Computed values

crystal; space group; case; functional; remark; result
InGa3Se3S; P3m1; +1.5% uniaxial strain along [0001]; PBE+D3(BJ); -; lowest optical phonon frequency at Γ (imaginary shown as negative) 16.47 cm-1
ZnCdSeTe; P3m1; (0001)-plane biaxial strain: +1%, cell clamped out of plane; DFT-PBEsol; -; lowest optical phonon frequency at Γ (imaginary shown as negative) 36.27 cm-1
CrOF; -; sheet; DFT-PBEsol; -; lowest optical phonon frequency at Γ (imaginary shown as negative) 139.9 cm-1
In4Al2P3N3; Cm; -; DFT-PBEsol; -; lowest optical phonon frequency at Γ (imaginary shown as negative) 57.72 cm-1
wurtzite magnesium telluride; P6_3mc; biaxial ε_∥ = -3.6%, (0001) plane; DFT-PBEsol; -; "lowest optical phonon frequency at Γ (imaginary shown as negative) 31.00 cm-1; one-third of the trace of the high-frequency dielectric tensor 5.648"
ZnCd2S2Se; Imm2; biaxial ε_∥ = -2.4%, (010) plane; DFT-PBE; -; lowest optical phonon frequency at Γ (imaginary shown as negative) 45.49 cm-1
NbS2; R-3m; -; GFN1-xTB (tight binding); -; lowest optical phonon frequency at Γ (imaginary shown as negative) 158.7 cm-1
RuZrN2; R-3m; biaxial ε_∥ = +1%, (0001) plane; PET-OMAD-S+D3(BJ) (machine-learned potential); -; lowest optical phonon frequency at Γ (imaginary shown as negative) 119.6 cm-1
LiNaSe; F-43m; biaxial ε_∥ = -2.25%, (001) plane; DFT-PBE; -; "lowest optical phonon frequency at Γ (imaginary shown as negative) 196.5 cm-1; one-third of the trace of the high-frequency dielectric tensor 4.073"
SnGaTe2; P4/mmm; -; DFT (r2SCAN); doubtful; lowest optical phonon frequency at Γ (imaginary shown as negative) 39.66 cm-1
cadmoselite (cadmium selenide); -; -; PBE+D3; -; lowest optical phonon frequency at Γ (imaginary shown as negative) 25.37 cm-1
alpha-magnesium bismuthide; P-3m1; -; PBE+D3; -; lowest optical phonon frequency at Γ (imaginary shown as negative) 52.70 cm-1